Sr2CaAl (space group P4mm) by r²SCAN -> formation energy -0.1 eV/atom